r2SCAN+rVV10 gives the etch step (*Ge)(*GeH)(*Si)Si(OH) + HF(g) → (*Ge)(*Si)SiF(OH) + *GeH2 (HF breaking the Si-Ge dimer bond) on Si0.5Ge0.5(100) with Si–OH and Ge–H on every dimer, alternating between the two sides of the row (Si site, nearest neighbors before the step: O 1.66 Å, Si 2.36 Å, Ge 2.40 Å, Ge 2.46 Å, bond broken: 2.46 Å, cell area: 1.22 nm²) (remark: this method missed its lab check on barriers; one random arrangement of the alloy) an intrinsic activation barrier (referenced to the adsorbed reactants) of 1.60 eV, an E(TS) − E(separated reactants) of 0.94 eV and a ΔE‡_rev of 2.45 eV.

r2SCAN+rVV10 predicts that the etch step (*N)2(*NH)SiF + H2S(g) → (*N)2SiF(SH)···*NH2 (H2S adding across the Si-N back bond (to *NH)) on NH2/NH-terminated β-Si3N4(0001) (6.0 NH2/nm², 6.0 NH/nm²) (in-plane cell area of 1.50 nm²) (remark: this method missed its lab check on barriers) has an intrinsic activation barrier (referenced to the adsorbed reactants) of 1.34 eV, an E(TS) − E(separated reactants) of 1.03 eV, a reverse barrier height (from an intermediate state) of 0.70 eV and a ΔE‡_overall (maximum of E_j − E_i with state j after state i) of 1.34 eV.

RPBE//r2SCAN+rVV10 gives the etch step H2O2(g) → H2O (near the surface, with no covalent bond to it) + O (on the site's own Si and its neighbour Si), with the surface's Si-Si (the named bond) parted (the first reaction of H2O2 near the Si-Si dimer bond of (*Ge)(*Si)(*SiH)SiH; Ge in place of one of the site's Si neighbours) on Si(100)-(2×1), with one H on each dimer atom (1.18 nm² cell) (remark: r2SCAN+rVV10 missed its lab check on barriers; another bond may react more easily) a ΔE‡ relative to the adsorbed state of 0.73 eV, an energy of the transition state relative to the isolated reactants of 0.83 eV, a backward reaction barrier of 5.36 eV and a maximum energy climb along the reaction path, from any state to a later one of 0.83 eV.

RPBE//r2SCAN+rVV10 gives the reaction C5H5* + H* → CpH (ligand's removal by adsorbed hydrogen; following CpH → C5H5* + H*) on pristine Mo(110) surface (surface supercell of 1.12 nm²) (remark: not checked against measurements) an activation energy of 0.95 eV, a reverse activation energy from the adsorbed products of 0.20 eV and an overall energy barrier including desorption (largest rise from any state to a later one) of 1.75 eV.

r2SCAN on r2SCAN+rVV10 geometries predicts that the reaction Nb-O + H2O → Nb-OH + H-O of one molecule with one Nb-O bond in amorphous Nb2O5 (at the bond with the lowest transition state found) (remark: barely checked against measurements; a learned potential made the glass; probably about 0.2 eV too low, to judge by coupled cluster on molecules; the search is unsure in glasses with a metal; the molecule may have easier ways to react; the attacked bond doesn't fully break) has an energy barrier relative to the most stable pre-reaction complex at the bond of 0.72 eV.

RPBE//r2SCAN+rVV10 gives the etch step (*O)2(*S)SiF + HF(g) → (*O)2SiF2 + *SH (HF breaking the Si-S back bond; S in place of one of the site's O neighbours) on (101) surface of α-cristobalite SiO2 with a single-silanol density of 4.9 nm⁻² (in-plane cell area of 1.63 nm²) (remark: r2SCAN+rVV10 missed its lab check on barriers; a higher saddle may lie on the way) an intrinsic activation barrier (referenced to the adsorbed reactants) of 1.76 eV, an E(TS) − E(separated reactants) of 1.33 eV and a ΔE‡_rev of 0.72 eV.

rev-vdW-DF2//r2SCAN+rVV10 predicts that the reaction WF6 → WF5* + F* (with one of the surface's OH pulled off it and onto the W in the product's settled form, so that the unit has no bond to the surface) on Cu2O(100) with 5.6 bridging OH per nm² (a model of copper's native oxide) (1.43 nm² cell) (remark: r2SCAN+rVV10 missed its lab check on barriers; a lower path may exist) has a ΔE‡ (from the adsorbed state) of 0.75 eV and an apparent barrier (transition state vs. separated reactants) of 0.30 eV.

HSE06-D3(BJ)//r2SCAN+rVV10 gives the etch step *NH + HCl(g) → Cl (on 1 Ga) + *NH-H (HCl splitting its H-Cl bond) on F/H-terminated GaN(10-10) (one F per surface Ga, one H per surface N) (in-plane cell area of 0.99 nm²) (remark: not checked against measurements) an intrinsic activation barrier (referenced to the adsorbed reactants) of 2.03 eV, an E(TS) − E(separated reactants) of 1.55 eV and a ΔE‡_rev of 0.60 eV.

rev-vdW-DF2//r2SCAN+rVV10 predicts that the reaction C (second layer) + Si (top layer) → C (top layer) + Si (second layer) (direct exchange between the top two layers; the two bonded atoms swap places directly, with no adatom or vacancy to help) on Cl-passivated Si(001)-(2×1) (surface supercell of 2.36 nm²) (remark: not checked against measurements) has an activation energy of 2.98 eV and an E_b,rev from an intermediate state of 1.79 eV.

rev-vdW-DF2//r2SCAN+rVV10 gives the reaction butanal → C4H7O* + H* (by C-H scission) on TiN(111), with a full layer of O in the places of the next N, and H on one O in three (0.93 nm² cell) (remark: r2SCAN+rVV10 missed its lab check on barriers; a lower path may exist) a ΔE‡ (from the adsorbed state) of 3.30 eV and an apparent barrier (transition state vs. separated reactants) of 2.60 eV.

rev-vdW-DF2//r2SCAN+rVV10 gives the reaction O-H* + MoCl5 → O-MoCl4* + HCl at a full inhibitor layer of acetylacetone (enol) (bound by Hacac + OH* → C5H7O2* + H2O; 3.6 per nm²) on amorphous Al2O3 with 7.2 OH/nm² (supercell area of 1.11 nm²) (remark: not checked against measurements; a surface atom is drawn up, over an unknown barrier; an unconfirmed saddle; one patch of a glass that a learned potential made; the adsorbed precursor is ionized, so this holds only at about one per cell; the slab has a lower form) a ΔE‡ (from the adsorbed state) of 1.93 eV.

HSE06-D3(BJ)//r2SCAN+rVV10 predicts that the reaction Ru(cymene)(chd) → Ru(cymene)* + chd (Ru(cymene)(chd) = (1,3-cyclohexadiene)(p-cymene)ruthenium) on AlN(0001) with 0.75 ML NH2 + 0.25 ML NH3 on the surface Al atoms (supercell area of 1.00 nm²) (remark: r2SCAN+rVV10 missed its lab check on barriers; a lower path may exist; crowded by its periodic images; from a constrained structure, not a true saddle; the polar slab has an unscreened field) has a ΔE‡ (from the adsorbed state) of 3.12 eV.

r2SCAN+rVV10 gives the reaction SiMe3(NMe2) → SiMe3* + NMe2* (SiMe3(NMe2) = (dimethylamino)trimethylsilane) on aminated (001) surface of monoclinic HfO2 with bridging NH2 and OH densities of 3.8 and 3.8 nm⁻², respectively (supercell area of 1.06 nm²) (remark: this method missed its lab check on barriers; the slab has a lower form) a ΔE‡ (from the adsorbed state) of 0.98 eV and an apparent barrier (transition state vs. separated reactants) of 0.25 eV.

HSE06-D3(BJ)//r2SCAN+rVV10 gives the reaction O-H* + HfI4 → O-HfI3* + HI on amorphous TiO2 with 4.1 OH/nm² (supercell area of 1.46 nm²) (remark: r2SCAN+rVV10 missed its lab check on barriers; one patch of a glass that a learned potential made) a ΔE‡ (from the adsorbed state) of 0.70 eV and an apparent barrier (transition state vs. separated reactants) of -2.07 eV.

HSE06-D3(BJ)//r2SCAN+rVV10 gives the reaction GeH4(g) → GeH3* + H* (dissociative adsorption; GeH3 goes to the Ge atom and H to the Si atom) at the two atoms of one dimer (bare Si and bare Ge) on clean Si0.75Ge0.25(001)-(2×1), coherently strained to the Si lattice constant (−1.0%) (surface supercell of 2.36 nm²) (remark: r2SCAN+rVV10 missed its lab check on barriers; one random arrangement of the alloy; other bonds change too) a transition-state energy relative to the adsorbed state of 0.47 eV, an apparent activation energy (TS relative to the separated reactants) of -0.13 eV and an overall barrier height, largest energy difference between any state and a later, higher one of 0.47 eV.

optB88-vdW//r2SCAN+rVV10 gives the reaction MoO2Cl2 → MoO2Cl2* (between the inhibitors) at a full inhibitor layer of trimethoxy(propyl)silane (bound by Si(nPr)(OMe)3 → SiC6H15O3* + ½ H2; 1.9 per nm²) on bare Ru(0001) (1.57 nm² cell) (remark: not checked against measurements; the adsorbed precursor is ionized, so this holds only at about one per cell; the inhibitors move aside, over an unknown barrier; the top may be a constrained point on the way into the layer) a ΔE‡ (from the adsorbed state) of 0.61 eV.